[ωB97X-D3(BJ)] gas-phase silylation TS for ZrCl₄ + Si₂Cl₆ → Zr(SiCl₃)Cl₃ + SiCl₄, on the singlet potential energy surface: MBO of the extra Zr–Si bond between the two reactants = 0.14, Hirshfeld charge of the first reactant fragment = -0.10 e